Calculated properties

[HSE06@PBE] Zn4S3O (space group Cm): calculated energy band gap = 1.87 eV
[SCAN] Pt3Fe (space group Pm-3m), on the lattice of Ni3Fe: mean density of states in a window of roughly ±0.2 eV centred on EF = 0.830 states/eV per atom, maximum local spin moment = 3.088 μB [measured: unstrained Pt3Fe (phase not stated): ordered moment 3.3 μB (for Fe)]